r2SCAN+rVV10 gives anatase-type TiO2 containing 1 interstitial Li and 1 Ti-site Y for every 16 formula units (most stable configuration found, fully relaxed cell, P1 symmetry) (remark: not checked against measurements) an average Y–ligand bond length of 2.169 angstrom, a minimum first-shell bond length R_min of Y of 2.127 angstrom, an effective coordination number (ECN) of yttrium of 5.8, a largest Y displacement magnitude u_max from ideal positions of 0.02 angstrom, an average Ti–ligand bond length of 1.947 angstrom and a minimum first-shell bond length R_min of Ti of 1.808 angstrom.